Computed values

compound	space group	system	theory	remark	substitution energy [eV]
TiTaC2	R-3m	manganese on the titanium site (MnTi), 1 out of 7	PBEsol	-	3.2
KAlF4	I-4m2	lead on the potassium site (PbK), 1 out of 8	PBE	-	4.5
beta-Si3N4	-	boron on the silicon site (BSi), 1 out of 12	PBEsol	-	2.6
Ti3Al	P63/mmc	gallium on the aluminum site (GaAl), 1 out of 6	SevenNet-l3i5 (machine-learned potential)	-	-0.2
Se	Pm-3m	iodine at a substitutional site (ISe), 1 out of 64	RPBE	doubtful: it includes the strain energy of another functional's geometry	0.7
Ni2AuAlSb2	R3m	Pb substituting for Sb (4-fold site), 1 in 8	r²SCAN	doubtful: it includes the strain energy of another functional's geometry	0.8
YCoGa5	P4/mmm	palladium on the cobalt site (PdCo), 1 out of 4	PET-OMat-S (machine-learned potential)	-	-0.4
gamma-Ge3N4	Fd-3m	vanadium on the germanium site (4-fold site), 1 out of 12	PET-OMat-S (machine-learned potential)	-	-1.1
NaCl-type MgSe	-	arsenic on the selenium site (AsSe), 1 out of 16	PBE+D3(BJ)	doubtful: it includes the strain energy of another functional's geometry	2.6
K4CdAs2	R-3m	calcium on the potassium site (CaK) (10-fold site), 1 out of 16	r²SCAN	-	0.0
SnSSe	P3m1	chlorine on the sulfur site (ClS) (site 2 of 2), 1 out of 8	PBE+D3(BJ)	-	-0.3
yuanjiangite (AuSn)	-	lead on the tin site (PbSn), 1 out of 16	TPSS	doubtful: it includes the strain energy of another functional's geometry	0.3
WSeS	P-6m2	tellurium on the sulfur site (TeS), 1 out of 8	PET-MAD-S 1.6+D3(BJ) (machine-learned potential)	-	1.4
delafossite PdCoO2	-	phosphorus on the oxygen site (PO), 1 out of 14	r²SCAN	doubtful: it includes the strain energy of another functional's geometry	3.8
ordered Sn0.2Si0.8C	I-4m2	arsenic on the carbon site (AsC) (site 3 of 3), 1 out of 25	PET-OMat-S+D3(BJ) (machine-learned potential)	-	2.0
Li2PdAl	F-43m	Ge substituting for Al, 1 in 8	vdW-DF-cx	doubtful: it includes the strain energy of another functional's geometry	-0.3
ordered Sc0.75Al0.25N	Cmmm	carbon on the nitrogen site (CN) (next to 1 Al and 5 Sc), 1 out of 16	PBE	doubtful: it includes the strain energy of another functional's geometry	3.8
GeSiN2O	Cm	chlorine on the oxygen site (ClO) (next to 2 Ge), 1 out of 6	SevenNet-l3i5 (machine-learned potential)	-	2.7
WNbS3Te	P3m1	Ta substituting for Nb, 1 in 4	LDA	doubtful: it includes the strain energy of another functional's geometry	0.2
ordered MgS0.5Se0.5	P3m1	bromine on the selenium site (BrSe) (site 1 of 2), 1 out of 8	PBE	-	1.7
Na2MoO4	I41/amd	manganese on the sodium site (MnNa), 1 out of 8	r²SCAN	-	2.2
Be3CdO4	Pm	indium on the cadmium site (InCd), 1 out of 4	LDA	doubtful: it includes the strain energy of another functional's geometry	0.3
Li2Mg3As2S	P4/mmm	antimony on the arsenic site (SbAs), 1 out of 8	PBE	-	0.5
ordered Sn0.125Si0.875	P-4m2	gallium on the silicon site (GaSi) (site 3 of 4), 1 out of 28	PET-OMat-S (machine-learned potential)	-	0.2
TaNbN	P3m1	carbon on the nitrogen site (CN), 1 out of 9	PET-OMAD-S (machine-learned potential)	-	1.0
Ga2AlN3	P3m1	carbon on the nitrogen site (CN) (next to 4 Ga), +4.5% biaxial strain in the (0001) plane (cubic {111}), 1 in 12 substituted	MACE-MPA-0 (machine-learned potential)	-	2.5
delta-WN	P-6m2	O substituting for N, 1 in 18	PBE	doubtful: it includes the strain energy of another functional's geometry	-0.4
γ-CuI	F-43m	bromine on the iodine site (BrI), 1 out of 16	r²SCAN	-	-0.2
MnBi2Te4	-	germanium on the manganese site (GeMn) in a sheet, 1 out of 4	PBE	doubtful	-0.1
Ti2CrCN2	P-3m1	S substituting for C, 1 in 4	PET-OMat-S (machine-learned potential)	-	0.8
Ga10AlInP10As2	P1	selenium on the phosphorus site (SeP) (site 9 of 10), 1 out of 10	PBE+D3	doubtful: it includes the strain energy of another functional's geometry	0.5
BaSrF2I2	P21/m	O substituting for F (next to 1 Ba, 2 F and 2 Sr), 1 in 8	SevenNet-l3i5 (machine-learned potential)	-	3.1